Computed values

| Compound | Space group | Case | Functional | Remark | Computed electronic band gap [eV] |
|---|---|---|---|---|---|
| InSn2 | - | (001) film, about 7 Å thick, with Si for the outermost Sn | sX-LDA | - | 0.00 |
| CaFeO2 | P4/mmm | - | r2SCAN+SOC | - | 0.00 |
| CuAgIn4As2Te4 | #21 | - | M06-2X | - | 3.01 |
| Ti3Ru | #123 | - | HSE06 hybrid DFT | - | 0.00 |
| Al4PAs2Sb | #82 | - | HSE06 hybrid DFT | - | 1.70 |
| Sr2ZnNAs(010) slab | #11 | 8.0 Å film | HSE06 hybrid DFT | - | 1.41 |
| LaRhGa | - | (10-10) thin film, about 12 Å thick (on the ordered crystal's own axes), with Zr for the outermost La | HSE06 hybrid DFT | - | 0.00 |
| Ba2In5Al3 | #115 | - | TM | - | 0.00 |
| Pd4Ag5(001) slab | #139 | 6.0 Å film | r2SCAN meta-GGA | - | 0.00 |
| WCr5(100) slab | #12 | 8.6 Å film | HSE06 hybrid DFT | - | 0.00 |
| Mg4MnPd5 | P4/mmm | (110) surface, 4.3 Å film | DFT (PBEsol) | not the ground state | 0.00 |
| MgGa2S2Se2 | #1 | - | DD-RSH-CAM | - | 3.80 |